DFT results

RPBE//r2SCAN+rVV10 predicts that initially unpassivated copper (100) surface with sulfur adsorbed to an areal density of 1.0 atoms/nm² (1.01 nm² cell) (remark: r2SCAN+rVV10 missed its lab check on level shifts) has a work function of 4.53 eV and a change in work function from the unmodified surface of 0.19 eV.